Ca2AuAs (Fm-3m) by r2SCAN => formation energy -1.10 eV/atom